Computed values

Crystal	Symmetry	System	Method	Remark	Result	observed
WC-type NbN	-	-	optB88-vdW	-	near-Fermi-level density of states (DOS, window half-width ≈ 0.2 eV) 0.124 states/eV per atom	-
CrPtS4	P2/m	-	rev-vdW-DF2	-	ΔH_f -0.54 eV atom⁻¹	-
SnO2	P3221	-	DFT-LDA	-	computed VBM–CBM gap 1.34 eV	SnO2 (phase not stated): band gap = 3.6 eV (bulk, approximate)
BaCa2S3	P-3m1	-	PBE0@PBE	-	computed minimum direct energy gap 4.314 eV	-
GeSb₂Te₄	I4̄m2	-	DFT-LDA	-	ΔH_f 0.00 eV atom⁻¹	GeSb2Te4 (phase not stated): formation enthalpy = -92 kJ/mol
Zn₂HfSnO₆	R3	pressurized to 4 GPa	r2SCAN meta-GGA	doubtful	hole effective mass (harmonic mean over directions) 4.142 m_0	-
Pd₂GeSi	P4/mmm	fixed Ni₂GeSi cell	GGA-PBE	-	near-Fermi-level density of states (DOS, window half-width ≈ 0.2 eV) 0.384 states/eV per atom; ⟨v_F⟩ 7.222 10⁵ m/s	-
Sn₄S₇Se	R3m	+1.2% strain applied along the [112̄0] axis	GGA-PBEsol	-	strain energy E_s 0.629 meV per atom; uniaxial stress (tension positive) 0.752 GPa	-